Formula & Case & Theory & Remark & out-of-plane IR intensity per cell [km/mol] \\
\hline
pristine Ag(111) & band of the rock of CH3 bonded to Si (mixed with the antisymmetric Si-C stretch of CH3 bonded to Si; the 3rd highest in wavenumber of 3 such; 2 modes per cell) at the reacting site after the step SiMe3(NMe2) → SiMe3* + NMe2*, 1.2 nm² cell & PBEsol & not checked against measurements; the product may have lower forms & 0.1 \\
Ru(0001) surface with a (2×2) overlayer of O in hcp hollows at 0.25 ML coverage & band of the Pt-C stretch of CH3 bonded to Pt (one mode per cell) at the reacting site after the step Pt(MeCp)Me3 → Pt(MeCp)Me2* + Me*, 1.0 nm² cell & rev-vdW-DF2 & not checked against measurements; the product may have lower forms & 0.8 \\
α-cristobalite SiO2(101) with a single-silanol density of 4.9 nm⁻² & band of the C-C stretch of CH3 bonded to C (one mode per cell) at the reacting site after the step O-MoCl4* + AlEt3 → O-MoEtCl3* + AlEt2Cl (earlier: MoCl5 binds at O-H and loses Cl as HCl), 1.6 nm² cell & r2SCAN+rVV10 & not checked against measurements; the product may have lower forms & 5.1 \\
a-InGaZnO4 terminated by OH at an areal density of 6.9 nm⁻² & band of the bend of OH bonded to Ga and In (the higher in wavenumber of 2 such; one mode per cell) at the reacting site after the step O-SiH3* + H2O → O-SiH2(OH)* + H2 (earlier: SiH3(NiPr2) binds at O-H and loses NiPr2 as HNiPr2), 1.2 nm² cell & rev-vdW-DF2 & not checked against measurements; one small patch, and a learned potential made the glass; the product may have lower forms & 5.0 \\
pristine W(110) & band of the antisymmetric Si-C stretch of CH3 bonded to Si and W (one mode per cell) at the reacting site after the step SiMe3(NMe2) → SiMe3* + NMe2*, 1.1 nm² cell & r2SCAN+rVV10 & not checked against measurements; the product may have lower forms & 0.0 \\
bare Al(111) & band of the torsion of CH3 bonded to C (mixed with the rock of CH3 bonded to C; one mode per cell) at the reacting site after the step Ru(dmbd)(CO)3 → Ru(dmbd)(CO)2* + CO* (dmbd = 2,3-dimethylbutadiene), 1.1 nm² cell & r2SCAN+rVV10 & not checked against measurements; the product may have lower forms & 0.3 \\
H-terminated Si(100)-(2×1) (one H per dimer atom) & band of the antisymmetric Ir-O stretch of O bonded to C and Ir (mixed with the C-C stretch of CH3 bonded to C; one mode per cell) at the reacting site after the step Si-H* + Ir(acac)3 → Si-Ir(acac)2* + Hacac, 1.2 nm² cell & r2SCAN+rVV10 & not checked against measurements; the product may have lower forms & 0.2 \\
β-Si3N4(0001) with surface densities of 6.0 nm⁻² for NH2 and 6.0 nm⁻² for NH & band of the rock of NH2 bonded to Si (mixed with the Si-N stretch of NH2 bonded to Si; motion of the slab's own bonds; the higher in wavenumber of 2 such; 5 modes per cell) at the reacting site before the step N-MoF5* + NH3 → N-MoF4(NH2)* + HF (earlier: MoF6 binds at N-H and loses F as HF; one surface proton had also moved), 1.5 nm² cell & rev-vdW-DF2 & not checked against measurements & 27 \\